## BaMg2O3 (space group Immm), -0.8% biaxial strain in the (100) plane
SG4 results
elastic strain energy: 1.036 meV per atom
average in-plane stress (σxx + σyy)/2 (tensile > 0): -1.412 GPa

## SrCaZrPbO6 (space group R3), -1.6% uniaxial strain along [1-100]
MACE-MPA-0 (machine-learned potential) results
elastic strain energy: 1.837 meV per atom
uniaxial stress (tension positive): -2.508 GPa

## Ta5Fe (space group P4/mmm), -1.2% biaxial strain in the (100) plane
EAM (force field) results
elastic strain energy: 2.521 meV per atom
average in-plane stress (σxx + σyy)/2 (tensile > 0): -2.002 GPa

## Pb3Sn2S4Se (space group R3m), +1.6% biaxial strain in the (0001) plane
LDA results
elastic strain energy: 3.417 meV per atom
average in-plane stress (σxx + σyy)/2 (tensile > 0): 1.405 GPa

## 2H-SnS2 (space group P-3m1), +1.6% uniaxial strain along [11-20]
vdW-DF2 results
elastic strain energy: 1.575 meV per atom
uniaxial stress (tension positive): 1.242 GPa

## Y2Ir2Cu (space group Immm), -4.5% uniaxial strain along [010]
MACE-MPA-0 (machine-learned potential) results
elastic strain energy: 12.18 meV per atom
uniaxial stress (tension positive): -4.557 GPa

## D1a WNi4, -1.2% uniaxial strain along [110]
PET-OMAD-S (machine-learned potential) results
elastic strain energy: 1.181 meV per atom
uniaxial stress (tension positive): -2.781 GPa

## KAgSe (space group P4/nmm), +5.4% shear strain between [001] and [110]
PBEsol results
elastic strain energy: 2.911 meV per atom
shear stress τ: 0.694 GPa

## GeGa2O4 (space group Ama2), -2% biaxial strain in the (010) plane
MACE-MPA-0 (machine-learned potential) results
elastic strain energy: 4.516 meV per atom
average in-plane stress (σxx + σyy)/2 (tensile > 0): -2.364 GPa

## BaTaNbO6 (space group Cm), +0.75% uniaxial strain along [001]
r2SCAN results
elastic strain energy: 0.339 meV per atom
uniaxial stress (tension positive): 0.909 GPa

## Sr2SnO4 (space group Cmce), -2% biaxial strain in the (100) plane
r2SCAN results
elastic strain energy: 9.627 meV per atom
average in-plane stress (σxx + σyy)/2 (tensile > 0): -5.357 GPa

## SrCa5O6 (space group C2/m), -1.5% biaxial strain in the (001) plane, other dimensions held
r2SCAN results
elastic strain energy: 5.686 meV per atom
average in-plane stress (σxx + σyy)/2 (tensile > 0): -4.365 GPa

## Y2AlN3 (space group Immm), +2.4% biaxial strain in the (010) plane, other dimensions held
LDA results
elastic strain energy: 20.48 meV per atom
average in-plane stress (σxx + σyy)/2 (tensile > 0): 10.15 GPa

## Heusler ScCu2In (space group Fm-3m), +2% biaxial strain in the (001) plane
CHGNet 0.3.0 (machine-learned potential) results
elastic strain energy: 0.789 meV per atom
average in-plane stress (σxx + σyy)/2 (tensile > 0): 0.488 GPa

## chalcopyrite CdSnAs2 (space group I-42d), +3% uniaxial strain along [110]
SG4 results
elastic strain energy: 4.606 meV per atom
uniaxial stress (tension positive): 1.789 GPa

## MgZn2O3 (space group I4/mmm), +1.6% biaxial strain in the (001) plane, other dimensions held
MS-B86bl results
elastic strain energy: 6.241 meV per atom
average in-plane stress (σxx + σyy)/2 (tensile > 0): 5.319 GPa

## chalcopyrite CuInS2, +3% biaxial strain in the (001) plane
SOGGA results
elastic strain energy: 7.473 meV per atom
average in-plane stress (σxx + σyy)/2 (tensile > 0): 1.967 GPa

## Rb2KTlI4 (space group P2/m), +1.2% uniaxial strain along [100]
PET-MAD-S 1.6 (machine-learned potential) results
elastic strain energy: 0.231 meV per atom
uniaxial stress (tension positive): 0.132 GPa

## ZnSiO3 ilmenite, -1.5% uniaxial strain along [1-100]
MS1 results
remark: doubtful: the cell isn't fully relaxed
elastic strain energy: 2.261 meV per atom
uniaxial stress (tension positive): -4.866 GPa

## 2H-CuAlO2 (space group P6_3/mmc), -0.8% biaxial strain in the (10-10) plane
r2SCAN results
elastic strain energy: 2.034 meV per atom
average in-plane stress (σxx + σyy)/2 (tensile > 0): -4.177 GPa

## TeO3 (space group R-3c), -3% biaxial strain in the (11-20) plane
PBEsol results
elastic strain energy: 21.00 meV per atom
average in-plane stress (σxx + σyy)/2 (tensile > 0): -10.09 GPa

## BaSrTe2 (space group R-3m), +3% uniaxial strain along [11-20]
r2SCAN+D3(BJ)-ATM results
elastic strain energy: 4.627 meV per atom
uniaxial stress (tension positive): 1.237 GPa

## Mg3Zn3S2Se4 (space group Cm), +2% uniaxial strain along [010]
PBEsol results
elastic strain energy: 1.692 meV per atom
uniaxial stress (tension positive): 1.168 GPa

## ScInAl2N4 (space group R-3m), -3.6% biaxial strain in the (0001) plane
PBEsol results
elastic strain energy: 48.33 meV per atom
average in-plane stress (σxx + σyy)/2 (tensile > 0): -22.44 GPa

## Cu2SnCl6 (space group R3), +3% biaxial strain in the (0001) plane
rVV10 results
elastic strain energy: 6.971 meV per atom
average in-plane stress (σxx + σyy)/2 (tensile > 0): 1.486 GPa

## CaIn2O4 (space group Cmcm), +0.5% biaxial strain in the (100) plane
r2SCAN results
elastic strain energy: 0.647 meV per atom
average in-plane stress (σxx + σyy)/2 (tensile > 0): 1.630 GPa

## Sc4AsSe3 (space group Cmmm), +3% biaxial strain in the (001) plane
PET-OMat-S (machine-learned potential) results
elastic strain energy: 14.44 meV per atom
average in-plane stress (σxx + σyy)/2 (tensile > 0): 3.624 GPa

## CsSnGaF6 (space group P1), -2.4% uniaxial strain along [001]
LDA results
elastic strain energy: 0.390 meV per atom
uniaxial stress (tension positive): -0.295 GPa

## BaZnBO3F (space group P-6), +3% biaxial strain in the (11-20) plane
PET-MAD-S 1.6 (machine-learned potential) results
elastic strain energy: 9.662 meV per atom
average in-plane stress (σxx + σyy)/2 (tensile > 0): 3.695 GPa

## CsMg4PAs2 (space group P4/mmm), -1% biaxial strain in the (100) plane
r2SCAN+SOC results
elastic strain energy: 1.234 meV per atom
average in-plane stress (σxx + σyy)/2 (tensile > 0): -0.764 GPa

## CaMnF6 (space group R-3), +1.5% biaxial strain in the (0001) plane, other dimensions held
SevenNet-l3i5 (machine-learned potential) results
elastic strain energy: 0.026 meV per atom
average in-plane stress (σxx + σyy)/2 (tensile > 0): 0.023 GPa

## Mg7S2Se3Te2 (space group R3m), +1% biaxial strain in the (0001) plane
MACE-MPA-0 (machine-learned potential) results
elastic strain energy: 1.439 meV per atom
average in-plane stress (σxx + σyy)/2 (tensile > 0): 0.818 GPa